| Compound | Space group | Theory | Mean distance between the silver site and the 6 closest atoms [Å] |
|---|---|---|---|
| silver cerium yttrium selenide Ag₂CeYSe₄ | C2/m | PBEsol | 2.853 |
| sodium silver oxide NaAgO₄ | P2/m | PBEsol | 2.239 |
| silver aluminum tungsten oxide AgAlW₂O₈ | C2/c | PBEsol | 2.345 |
| silver indium tungsten oxide | P2 | PBEsol | 2.338 |
| Ag-In compound Ag₂In₃ | C2/m | PBEsol | 2.905 |
| silver bismuth chloride AgBiCl₄ | C2/m | PBE+D3(BJ) | 2.792 |